gallium nitride, W replacing Ga, charge +1, spin 1, about C3v symmetry, nucleus: W with 4 N at 1.98 to 2.03 Å, part of the defect and with the most spin by PBEsol on HSE06 geometries (remark: transition-metal guests' couplings missed their lab check; the orbital term is left out, and may be large; the isotropic part lacks core polarization) -> axial ¹⁸³W hyperfine coupling b (A∥ = a + 2b) 5.25 MHz
N replacing O near the interface of an amorphous Al2O3 layer on amorphous InGaZn4O7, 2.2 Å from interface 1 in a-InGaZn4O7, coordinated by 4 Zn by HISS (remark: one site in one model; shallow levels aren't counted; includes a wider rearrangement of the stack; a more oxidized form may be more stable) -> stable charge with the Fermi level at the VBM of amorphous InGaZn4O7 5 e, stable charge with the Fermi level at the CBM of amorphous InGaZn4O7 -1 e
Rh-doped Cu(110) (one substitutional dopant, site 3.7 Å below the surface) by BEEF-vdW on rescaled rev-vdW-DF2 geometries (remark: the same calculation in rev-vdW-DF2 missed its lab check on pure metals) -> substitution energy (Rh taken from solid Rh, Cu returned to solid Cu) -0.12 eV
adsorbed Ti cluster of size n = 3 on Pt(111), most stable configuration found, no reaction with the surface by RPBE (remark: the same calculation in r2SCAN+rVV10 missed its lab check; rests on an intact structure that is metastable against reacting with the surface) -> binding energy per atom against isolated adatoms (positive if bound) -0.61 eV, energy per atom relative to the bulk metal -0.90 eV, binding energy per atom against free atoms (positive if bound) 5.71 eV
(Bi, Sc) co-substituted perovskite BaTiO3 (2 Bi on Ba sites and 2 Sc on Ti sites per 8 formula units), Cm (No. 8), single SQS cell at zero stress, a ≤ b ≤ c in the pseudocubic setting by PBEsol on r2SCAN+rVV10 geometries (remark: not checked against measurements) -> mean Born effective charge of Ti along a 5.91 e, mean Born effective charge of Ti along b 5.91 e, mean Born effective charge of Ti along c 5.03 e, mean Born effective charge of Sc along a 4.63 e, mean Born effective charge of Sc along b 4.63 e, mean Born effective charge of Sc along c 4.60 e
zinc-blende CdTe (F-43m), As on Te's site next to Cl on Te's site, charge 0, atom: Cd with 1 As at 2.54 Å and 2 Te at 2.82 Å, 2.5 Å from the defect by PBEsol ΔSCF on r2SCAN geometries (remark: such values missed their lab check, which had only other elements) -> core-level Cd 3d binding-energy shift (relative to the perfect crystal) 0.02 eV
the first transition state in the aqueous cleavage of the Ge-O bond of Ge(OH)3-OSiH3 (a cluster model of SiGe's oxide) by F⁻, no further explicit waters, etchant at 1 mol/L, associative path; at this point: Ge-F forms by B3LYP-D4/C-PCM -> Ge-O distance (bond to the leaving group) 1.772 Å, magnitude of the imaginary frequency 84 cm-1, Ge-F distance (forming bond) 2.680 Å, angle between the forming bond and the bond to the leaving group 87 degrees
H3PO4 attack on a GaF2(H2O)-NHGa(OH)2(H2O) cluster representing GaN with Ga–N bond rupture in aqueous medium, 3 added explicit waters, c(etchant) = 1 mol/L, via initial addition of the new group to the metal by ωB97M-V/C-PCM//B3LYP-D4 (remark: this method missed its lab check; the metal has fewer neighbors than in many solids, so may react far more easily than its film; the metal may hold too few waters; ωB97M-V's barriers on metals are below measured ones; forms with a further bridge, which can be much lower, were left out) -> Gibbs energy barrier at 25 °C (largest rise from the reactants or any minimum reached first) 82.9 kJ/mol, log10 of the Eyring rate per bond in s⁻¹ (25 °C, 1 mol/L of etchant) -1.7
zinc-blende boron nitride, pair made of a vacancy on the B sublattice and C replacing B, charge +1, spin 3/2, about Cs symmetry, nucleus: B with 4 N at 1.53 to 1.58 Å, 1.53 Å from the atom with the most spin, mean of 4 alike by hybrid DFT (HSE06) (remark: in a test radical the isotropic part was over 25% off the all-electron value) -> isotropic ¹¹B hyperfine coupling a -6.37 MHz, axial ¹¹B hyperfine coupling b (A∥ = a + 2b) 1.07 MHz
alpha-alumina, As replacing Al, total spin moment of 1 μB in the +1 charge state and 0 μB in the 0 charge state by hybrid DFT (HSE06) (remark: one charge is never the lowest (negative U); such energies were too low in their lab check) -> vertical emission energy if radiative (electron capture at charge +1) 3.07 eV, vertical photoionization energy (electron release from charge 0) 6.08 eV, vertical emission energy if radiative (hole capture at charge 0) 2.03 eV, vertical photoionization energy (hole release from charge +1) 5.05 eV
hydroxylated α-cristobalite SiO2(101) (4.9 OH/nm², single silanols), etch step (*CH2)SiF(CH3)2 + HF(g) + NH3(g) → *CH3 + NH3(g) + SiF2(CH3)2(g) (HF breaking the last Si-C back bond, with NH3 as the proton's relay), 1.63 nm² surface cell by r2SCAN+rVV10 (remark: this method missed its lab check on barriers; a higher saddle may lie on the way) -> activation barrier (from the adsorbed state) 1.65 eV, transition-state energy (relative to the separated reactants) 0.00 eV, reverse barrier (from the adsorbed products) 2.25 eV, overall barrier (largest rise from any state to a later one, desorption included) 1.65 eV
wet-etch step in which aqueous OH⁻ breaks the W-O bond of the WO3 cluster model WO2(OH)-OWO2OH, explicit solvation by 4 extra waters, 1 molar etchant, hydrolytic mechanism by ωB97M-V/C-PCM//B3LYP-D4 (remark: this method missed its lab check; the metal has fewer neighbors than in many solids, so may react far more easily than its film; the metal may hold too few waters; ωB97M-V's barriers on metals are below measured ones; forms with a further bridge, which can be much lower, were left out) -> Gibbs energy barrier at 25 °C (largest rise from the reactants or any minimum reached first) 34.4 kJ/mol, log10 of the Eyring rate per bond in s⁻¹ (25 °C, 1 mol/L of etchant) 6.8